Calculated properties

At the DFT (PBEsol) level, monoclinic CdNa₈Sb₃ (space group Cm, monoclinic) (intermediate pair) shows a shortest Cd–Cd distance of 5.153 Å.